Calculated properties

- Cd3ZnTe4 (P-43m): hybrid DFT (HSE06) calculated band gap 1.74 eV
- TiMoCo<sub>4</sub>Ag<sub>2</sub> (P-4m2): DFT (r2SCAN) formation energy 0.40 eV per atom
- cesium hexafluorostannate (Fm-3m): DFT (r2SCAN) volume 21.4 Å³ per atom
- TiCuGa2 (Cmcm), on the lattice of ScCuGa2: BEEF-vdW density of states within about 0.2 eV of the Fermi level 0.732 states/eV per atom
- Sr<sub>2</sub>SiGeH<sub>12</sub> (R-3m), biaxially strained by +1.2% in the (0001) plane: SOGGA (remark: doubtful) hole mass (harmonic mean over directions) 0.598 m_e
- wurtzite copper hydride: GW (G0W0@PBEsol) calculated band gap 1.01 eV
- Ni<sub>2</sub>SnCuIn<sub>2</sub> (P-6m2): PET-OMat-S (machine-learned potential) volume 17.7 Å³ per atom
- zinc telluride (P6<sub>4</sub>22), at 2 GPa: hybrid DFT (HSE06) (remark: doubtful) electron effective mass 0.10 electron masses; vs observed: ZnTe (F-43m) at ambient pressure: electron mass = 0.116 m_e (magneto-optical)
- KRb2Pb2Cl8 (P-1): AM05 (remark: doubtful: the average over energy may be far from the value at the Fermi level itself, and can even change the other way) density of states within about 0.4 eV of the Fermi level 0.328 states/eV per atom
- HgZn<sub>3</sub>Se<sub>4</sub> (I-42m): TASK calculated band gap 1.87 eV
- Sr<sub>2</sub>Au<sub>3</sub>Ag<sub>4</sub> (Fmmm), uniaxial strain ε = +0.75% along [001]: MACE-MPA-0 (machine-learned potential) energy relative to the unstrained cell 0.282 meV/atom, uniaxial stress, positive in tension 0.535 GPa
- Ac<sub>2</sub>SiI<sub>2</sub> (P-3m1): rev-vdW-DF2 (remark: doubtful: the gap is so narrow that the bands may be inverted) electron effective mass 0.28 electron masses